DFT results

1. wurtzite ZnO, defect pair of a Ga-on-Zn substitution and a N-on-O substitution, charge +1, spin 1/2, about Cs symmetry, nucleus: Zn with 3 O at 1.96 to 1.99 Å and 1 N at 2.00 Å, 2.0 Å from the atom with the most spin, mean of 2 alike: HSE06 quadrupole coupling eQVzz/h of ⁶⁷Zn 7.86 MHz, field-gradient asymmetry η 0.78, net spin on the atom (in its Voronoi cell) 0.018 electrons, net s spin on the atom (in its PAW sphere) -0.004 electrons, net d spin on the atom (in its PAW sphere) 0.021 electrons
2. cubic In₂O₃, defect pair of a Sn-on-In substitution and a Zn-on-In substitution, charge +1, spin 1/2, on the In site with 6 O at a mean 2.19 Å and the In site with 6 O at a mean 2.19 Å, about C1 symmetry, nucleus: Zn with 4 O at 2.01 to 2.15 Å, part of the defect, 2.63 Å from the atom with the most spin: r²SCAN on HSE06 geometries (remark: a lower, rearranged state exists; the sign means little, as η is near 1) quadrupole coupling eQVzz/h of ⁶⁷Zn -9.69 MHz
3. wurtzite GaN (P6₃mc, No. 186), defect pair of a Zn-on-Ga substitution and a Ga-site vacancy, charge -1, spin 3/2, about C1 symmetry, nucleus: Zn with 4 N at 1.97 to 2.04 Å, part of the defect, 1.97 Å from the atom with the most spin: PBEsol on HSE06 geometries quadrupole coupling eQVzz/h of ⁶⁷Zn 11.8 MHz, net spin on the atom (in its Voronoi cell) 0.024 electrons
4. cassiterite (SnO₂), defect pair of a N-on-O substitution and a Zn-on-Sn substitution, charge 0, spin 1/2, about C1 symmetry, nucleus: Zn with 5 O at 1.92 to 2.22 Å, part of the defect, 2.46 Å from the atom with the most spin: HSE06 quadrupole coupling eQVzz/h of ⁶⁷Zn 16.9 MHz, field-gradient asymmetry η 0.50, net spin on the atom (in its Voronoi cell) 0.013 electrons, net s spin on the atom (in its PAW sphere) -0.003 electrons, net p spin on the atom (in its PAW sphere) -0.003 electrons, net d spin on the atom (in its PAW sphere) 0.015 electrons
5. corundum (Al₂O₃), defect pair of a Si-on-Al substitution and a Zn-on-Al substitution, charge +1, spin 1/2, about C1 symmetry, nucleus: Zn with 6 O at 1.92 to 2.24 Å, part of the defect, 2.07 Å from the atom with the most spin: DD-PBE0 on HSE06 geometries quadrupole coupling eQVzz/h of ⁶⁷Zn -32.1 MHz, net spin on the atom (in its Voronoi cell) 0.134 electrons
6. diamond cubic Si (Fd-3m), Zn on Si's site next to interstitial Ni, charge 0, spin 1, about C3v symmetry, nucleus: Zn with 4 Si at 2.26 to 2.52 Å and 1 Ni at 2.30 Å, part of the defect, 2.3 Å from the atom with the most spin: DD-PBE0 on HSE06 geometries (remark: the ground state is unsure) quadrupole coupling eQVzz/h of ⁶⁷Zn -46.2 MHz, net spin on the atom (in its Voronoi cell) 0.173 electrons
7. rutile GeO2 (P42/mnm), Zn on Ge's site, charge 0, spin 1, about Cs symmetry, nucleus: Zn with 6 O at 1.94 to 2.09 Å, part of the defect, 2.09 Å from the atom with the most spin: r²SCAN on HSE06 geometries quadrupole coupling eQVzz/h of ⁶⁷Zn 30.2 MHz, net spin on the atom (in its Voronoi cell) 0.167 electrons
8. beta-Ga₂O₃, defect pair of a Li-on-Ga substitution and a Zn-on-Ga substitution, charge 0, spin 1/2, on the Ga site with 4 O at a mean 1.84 Å and the Ga site with 4 O at a mean 1.84 Å, about C1 symmetry, nucleus: Zn with 4 O at 1.87 to 2.13 Å, part of the defect, 3.2 Å from the atom with the most spin: r²SCAN on HSE06 geometries quadrupole coupling eQVzz/h of ⁶⁷Zn 34.9 MHz, net spin on the atom (in its Voronoi cell) 0.003 electrons